Crystal & Space group & Theory & Density of states within about 0.4 eV of the Fermi energy [states/eV per atom] & Spin polarization P close to the Fermi level [%] & max. atomic spin moment m_s [μB] \\
\hline
WMo2VS8 (tungsten molybdenum vanadium sulfide) & P3m1 & r²SCAN+D3(BJ) & 0.103 & -49.52 & 0.947 \\